Simulation summary

Formula	System	Functional	Remark	Result
wurtzite Al0.67Sc0.33N containing 4.17 at.% gadolinium relative to total cations	zero external stress, random alloy modelled by one Al30Sc16Gd2N48 SQS, no domain walls	r²SCAN+rVV10	this method missed its lab check	piezoelectric charge coefficient (d33) 25.2 pm/V; piezoelectric charge coefficient (d31) -9.1 pm/V; piezoelectric charge coefficient (d15) -2.6 pm/V; thin-film piezoelectric coefficient d33,f along c, substrate-clamped 12.98 pm/V
asymmetric 40.5° grain boundary (5 -14 3)/(-5 -13 6) (Σ23) in bcc Mo	-	LAK + Landauer transport	the same calculation in r2SCAN missed its lab check	specific resistance 0.974 fΩ m²; average reflection probability R for electrons incident from the (5 -14 3) grain 53.7 %; average reflection probability R for electrons incident from the (-5 -13 6) grain 52.9 %; G/A (Landauer) 0.5474 ×10¹⁵ S/m²
gaseous InMeI2⁻	doublet, anion of: diiodo(methyl)indium	ωB97X-D3(BJ)	-	In partial atomic charge (Hirshfeld) 0.13 e; Hirshfeld fragment charge of the CH3 ligand -0.28 e; net charge on each I atom from Hirshfeld population analysis -0.43 e; Hirshfeld spin density on In 0.64; Hirshfeld spin population of the methyl group 0.15; Hirshfeld ρ_s per I atom 0.10
amorphous TiO2 with 4.1 OH per nm²	reaction O-H* + HfCp(OMe)3 → O-Hf(OMe)3* + CpH (HfCp(OMe)3 = (cyclopentadienyl)trimethoxohafnium), 1.46 nm² cell, gas at 10 Pa	transition-state theory on rev-vdW-DF2//r²SCAN+rVV10	this method missed its lab check on sticking probabilities; a higher saddle may lie on the way; one patch of a glass that a learned potential made; with estimated vibrations	log10 of the surface reaction rate constant relative to the adsorbed state, k in s⁻¹, T = 250 °C 5.4